Calculations on UCeSbN<sub>2</sub> (I4mm) with r²SCAN yield a magnetic moment of 0.00 Bohr magnetons per atom.

With r²SCAN, we obtain for Fe<sub>6</sub>TiHf<sub>5</sub> (Immm) a magnetic moment of 0.00 Bohr magnetons per atom.